Simulation summary

When KTaAs2 [I-42d] is calculated with DFT-PBEsol, the V/N is 33.3 Å³/atom.
We ran vdW-DF on Co$_{4}$Al$_{5}$Si$_{3}$ [P-43m] and found that its V/N is 14.8 Å³/atom.
When SrTe [P63/mmc] is calculated with DFT (LDA), the V/N is 35.3 Å³/atom.
We ran DFT-r2SCAN on KCoS$_{2}$ [R3m] (remark: without LO-TO splitting) and found that its highest Γ-point phonon frequency is 348 cm-1.
We ran vdW-DF on GaTaO$_{4}$ [C2/m] (remark: doubtful) and found that its effective mass of electrons is 1.48 m₀.
We ran DFT-PBEsol on LiSn2Cl5 [P1] (remark: without LO-TO splitting) and found that its highest Γ-point phonon frequency is 272 cm-1.
We ran DFT-HSE06 on PbZnS2 [Pmn21] and found that its formation enthalpy is -0.70 eV atom⁻¹.
We ran MEAM (force field) on Mn$_{5}$Co [P-62m] and found that its G$_{H}$ is 39.26 GPa, its Young's modulus E in the Hill approximation is 108.2 GPa, its single-crystal elastic constant C11 is 206.3 GPa, its single-crystal elastic constant C12 is 127.5 GPa, its single-crystal elastic constant C13 is 109.4 GPa and its single-crystal elastic constant C33 is 226.4 GPa.
We ran HSEsol+SOC on V5Mo3 [P4/mmm] and found that its DOS near E$_{F}$ (about ±0.2 eV) is 0.832 states/eV per atom.
We ran WC on NbAgNi4 [F-43m] and found that its computed E$_{gap}$ is 0.00 eV.
We ran SevenNet-0 (machine-learned potential) on ZrGeO$_{4}$ [Cmmm] and found that its lowest zone-centre optic mode frequency (negative when imaginary) is 134.8 cm-1.
When Mg$_{3}$Zn$_{3}$S$_{2}$Te$_{2}$Se$_{2}$ [Cm] is calculated with DFT-HSE06, the computed E$_{gap}$ is 1.97 eV.
When RbScO2 [I-42d] is calculated with N12, the harmonic mean of the directional hole effective masses is 2.070 m₀.
We ran PBEsol+DMFT on HfZr$_{2}$TiN$_{2}$ [Amm2] and found that its largest paramagnetic-state d-shell local moment at long times is 0.084 μ_B, its largest instantaneous d-shell magnetic moment is 1.500 μ_B and its m*/m$_{band}$ is 1.055.
When SnPtS2Te2 [P3m1] (+2% biaxial strain in the (0001) plane) is calculated with r2SCAN+D3(BJ), the lowest zone-centre optic mode frequency (negative when imaginary) is 27.47 cm-1.
When Zr$_{5}$ScC$_{3}$ [Cm] is calculated with DFT-PBEsol, the DOS near E$_{F}$ (about ±0.4 eV) is 0.571 states/eV per atom, the G$_{H}$ is 72.98 GPa, the Young's modulus E in the Hill approximation is 182.2 GPa, the highest phonon frequency at q = 0 for the cell used in the calculation is 585.2 cm-1, the energy of mixing ΔE$_{mix}$ (reference states: Sc$_{2}$C and Zr$_{2}$C, both in space group R-3m) is -7.222 meV per atom and the ν (Hill average) is 0.248.
We ran DFT-HSE06 on AgInI$_{4}$ [I-4] (at 3 GPa) and found that its lowest zone-centre optic mode frequency (negative when imaginary) is 36.93 cm-1.
We ran SevenNet-l3i5 (machine-learned potential) on LaCuZnGe$_{2}$ [I-4m2] (remark: without LO-TO splitting) and found that its highest Γ-point phonon frequency is 200 cm-1.
We ran DFT-r2SCAN on Al$_{4}$P$_{3}$Sb [Amm2] (-1% uniaxial strain along [100]) and found that its V/N is 22.4 Å³/atom.
We ran rMS-RPBEl on half-Heusler MnCoTe (+3% uniaxial strain along [111], other dimensions held) and found that its net spin moment is 1.33 Bohr magnetons per atom.
We ran OFR2 on hcp Ir [P63/mmc] (+1.2% biaxial strain in the (11-20) plane) and found that its DOS near E$_{F}$ (about ±0.2 eV) is 1.207 states/eV per atom, its mean carrier speed at the Fermi energy is 5.249 10⁵ m/s, its strain energy is 8.743 meV per atom and its mean in-plane stress σ$_{∥}$ (positive = tensile) is 8.175 GPa.
When MgZn$_{4}$S$_{3}$Se$_{2}$ [R3m] (+3.6% uniaxial strain along [1-100]) is calculated with DFT-r2SCAN, the V/N is 21.8 Å³/atom.
When Sr$_{2}$SI$_{2}$ [P-3m1] is calculated with r2SCAN+D4, the harmonic mean of the directional hole effective masses is 0.772 m₀.
We ran DFT-HSE06 on LiRuPdIn [F-43m] and found that its lowest zone-centre optic mode frequency (negative when imaginary) is 159.9 cm-1.
When RhCuAl$_{2}$ [Pmmm] (on the lattice of AgCuAl2) is calculated with PBEsol+DMFT, the largest paramagnetic-state d-shell local moment at long times is 0.045 μ_B, the largest instantaneous d-shell magnetic moment is 1.126 μ_B and the m*/m$_{band}$ is 1.038.
We ran DFT-HSE06 on HfTiAl$_{2}$ [Cmmm] and found that its computed E$_{gap}$ is 0.00 eV.
We ran PET-MAD-S 1.6 (machine-learned potential) on Cd4SSeTe2 [Pmm2] and found that its V/N is 24.8 Å³/atom.
When CsCaBr2Cl [Cmmm] is calculated with DD-r2SCANH, the computed E$_{gap}$ is 7.68 eV.
We ran DFT-r2SCAN on SrAg2S2 [I41/amd] (+1% uniaxial strain along [110]) and found that its lowest zone-centre optic mode frequency (negative when imaginary) is 10.78 cm-1.
We ran HISS on PtAg$_{3}$ [Pm-3m] (+1% uniaxial strain along [001]) and found that its computed E$_{gap}$ is 0.00 eV.
When CuGa$_{3}$As$_{2}$Te$_{2}$ [P-4m2] (-0.5% biaxial strain in the (110) plane) is calculated with DFT-PBEsol, the computed E$_{gap}$ is 0.00 eV.
When MgCd5S2Te4 [P3m1] (at 6 GPa) is calculated with DFT-HSE06, the V/N is 28.3 Å³/atom.